Simulation summary

At the DFT (LDA) level, orthorhombic bismuth niobate (BiNbO4) in Cmc2_1 (remark: doubtful: it includes the strain energy of another functional's geometry) shows an E_f of -2.39 eV/atom.